monoclinic Mg$_{2}$Zn$_{4}$Se$_{4}$STe (space group Cm) by HSE06 (remark: doubtful: it includes the strain energy of another functional's geometry) -> formation energy referenced to the Cm phases of Mg$_{2}$Zn$_{4}$Se$_{5}$Te and Mg$_{2}$Zn$_{4}$S$_{5}$Te 2.759 meV per atom